{"formula": "AlN", "sg": "P63mc, #186", "case": "calcium on the aluminum sublattice at a threading mixed dislocation with b = 1/3⟨11-23⟩, b = (1/3)⟨11-23⟩, u = [0001], gliding on (1-100), lowest-energy core of those found, linear defect density 1/(10.0 Å)", "xc": "r²SCAN", "nearest-neighbor distance of Ca at the dislocation core, charge state -1 [Å]": 2.30, "Löwdin atomic charge of Ca at the dislocation core (defect charge state -1) [e]": 1.82, "distance of the lowest-energy site from the dislocation core centre, charge state -1 [Å]": 3.6, "excess Voronoi cell volume in the defect-free core at its preferred segregation site (charge state -1) [%]": 15.1}